DFT results

formula & symmetry & case & functional & remark & net moment [μB/atom] \\
\hline
MnFeCo2Pt2Ni2 & P4/mmm & +2.4% biaxial strain in the (001) plane, other dimensions held & r2SCAN & - & 1.60 \\
zinc chromite & Fd-3m & - & LDA+U & not the ground state & 0.86 \\